Crystal & Symmetry & Functional & Result \\
\hline
Ba2Pd & Pnma, No. 62 & r²SCAN & σ_abs/V for a small spherical nanoparticle in water at λ = 400–700 nm 23 μm²/μm³; σ_abs/V for a small spherical nanoparticle in water at λ = 700–1350 nm 10 μm²/μm³ \\
HfTi2Ga & Cmcm, No. 63 & r²SCAN & density of states at the Fermi energy 0.91 per eV per atom \\
LaIrAl4 & Cmcm, No. 63 & r²SCAN & occupation n_3p per Al atom 2.0; occupied Al 3p band centre relative to EF -3.21 eV \\
CuAuBr4 & C2/c, No. 15 & r2SCAN+rVV10 & ⟨q_Bader⟩(Cu) 0.65 e; ⟨q_Bader⟩(Au) 0.52 e; ⟨q_Bader⟩(Br) -0.29 e \\
Tl6WCl12 & R-3, No. 148 & r2SCAN+rVV10 & formation energy per atom -1.11 eV per atom \\
CuMnPtO6 & C2/c, No. 15 & r2SCAN+U & Mn quadrupolar coupling constant CQ (absolute value) 4.81 MHz; highest nuclear quadrupole resonance frequency of manganese 1.36 MHz \\
Be2MnI8 & C2/m & r2SCAN+U+rVV10 & cell volume per atom 34.3 Å³/atom \\
SrCo2Ga2 & I4/mmm, No. 139 & r²SCAN & elastic modulus c11 146 GPa; elastic modulus c12 4.2 GPa; elastic modulus c13 35.8 GPa; elastic modulus c33 70.1 GPa; elastic modulus c44 37.2 GPa; elastic modulus c66 28.6 GPa \\
HfNbAs & Pnma, No. 62 & r²SCAN & hafnium 5d density of states at the Fermi energy per eV per hafnium atom 0.60; niobium 4d density of states at the Fermi energy per eV per niobium atom 0.63; arsenic 4s density of states at the Fermi energy per eV per arsenic atom 0.016; arsenic 4p density of states at the Fermi energy per eV per arsenic atom 0.087 \\
Ca2CuGa6 & P-3m1, No. 164 & r²SCAN & Cu quadrupolar coupling constant CQ (absolute value) 3.77 MHz; highest nuclear quadrupole resonance frequency of copper 1.89 MHz; gallium electric field gradient (Vzz) -4.58 ×10²¹ V/m²; asymmetry parameter of the electric field gradient at Ga 0.87; Ga quadrupolar coupling constant CQ (absolute value) 18.9 MHz; highest nuclear quadrupole resonance frequency of gallium 10.6 MHz \\
Sr2LaSb2 & P-3m1, No. 164 & r2SCAN+rVV10 & reflectance (λ = 450 nm) 33 %; reflectance (λ = 550 nm) 40 %; reflectance (λ = 633 nm) 36 %; reflectance (λ = 650 nm) 35 % \\
C38H30Ge2O2Pt & P-1, No. 2 & r2SCAN+rVV10 & dNN(H–C) 1.08 angstrom; dNN(C–O) 1.14 angstrom; smallest carbon–carbon separation d_min 1.39 angstrom; dNN(Pt–C) 1.89 angstrom; dNN(Ge–C) 1.95 angstrom \\